Simulation summary

When RhSn2 intermetallic [I4/mcm] is calculated with HSE06, the DOS within ~0.4 eV of EF is 0.324 states/eV per atom. We ran HSE06 on Ag2ZnAlTe4 (silver zinc aluminum telluride) [C2] and found that its calculated band-gap energy is 0.00 eV. When substitutional Mg on the Ca site in orthorhombic TiCaO3 [Pnma] (1/8 substitution) is calculated with PET-OMat-S (machine-learned potential), the substitution energy is 1.67 eV. When SnBa4GeP4 [P2_1] is calculated with r2SCAN, the average electron effective mass is 0.59 m₀. When the (110) surface of Ti2Ni3Si4 (titanium nickel silicide) [Cmce] (4.7 Å thick layer) is calculated with r2SCAN, the workfunction is 4.72 eV. When a neutral Au antisite on the Ba site in Ba2Au5As3 (barium gold arsenide) [P-4m2] (supercell size: 30 atoms, reference: pure elements) is calculated with PBEsol, the defect formation enthalpy ΔHf is 3.51 eV. We ran PBEsol on the (100) surface of Ag2In3 [P4/mbm] (3.7 Å film) (remark: doubtful) and found that its workfunction is 3.95 eV. We ran r2SCAN on the (100) surface of IrF4 (iridium fluoride) [Fdd2] (9.4 Å thick layer) and found that its highest spin magnetic moment among all atomic sites is 1.421 μB. We ran LDA on a (001)-oriented film of MgZrSn intermetallic (thickness: approx. 8 Å, indexing: ordered cell, substitution: Ge for outermost Sn) and found that its workfunction is 4.28 eV. When the (100) surface of V2Pd [P4/nmm] (5.9 Å film) is calculated with r2SCAN+D3(BJ) (remark: doubtful), the magnetization M is 0.67 μ_B/atom. When the (100) surface of Cd5SeTe4 [I-4m2] (9.1 Å film) is calculated with r2SCAN, the conduction band minimum below the vacuum level is 3.87 eV. We ran PBEsol on substitutional S on the N site in Ba4N2FBr [R-3m] (1/8 substitution) (remark: doubtful) and found that its total magnetic moment per cell is 0.329 μB and its highest spin magnetic moment among all atomic sites is 0.010 μB. We ran PBEsol on substitutional Ag on the Sr site in Sr2SnO4 (strontium tin oxide) [Cmce] (1/8 substitution) and found that its total magnetic moment per cell is 1 μB and its highest spin magnetic moment among all atomic sites is 0.306 μB. We ran PBEsol on the (100) surface of BeHgS2 (beryllium mercury sulfide) [Pmn2_1] (5.5 Å thick layer) and found that its IP is 6.19 eV. We ran vdW-DF on a neutral Sn monovacancy (next to 5 S and 1 Se) in Pt2Sn2S5Se3 [Pm] (supercell size: 24 atoms, reference: pure elements) (remark: doubtful: it includes the strain energy of another functional's geometry) and found that its defect formation enthalpy ΔHf is 4.53 eV. We ran LDA on Nb2Na2Se3S [P3m1] and found that its calculated widest gap in the density of states around EF is 0.458 eV and its calculated ε(lowest unoccupied) − ε(highest occupied) is 0.458 eV.